Task: estimate the DFT-r2SCAN result for orthorhombic nickel palladium antimonide (NiPd3Sb2) [Ibam, no. 72].
Answer: nearest neighbours (Ni–Sb) 2.60 Å and nearest neighbours (Pd–Sb) 2.66 Å

Task: estimate the DFT-r2SCAN result for Hf6WSb2 [P-62m].
Answer: nearest neighbours (Hf–W) 2.69 Å and nearest neighbours (Hf–Sb) 2.96 Å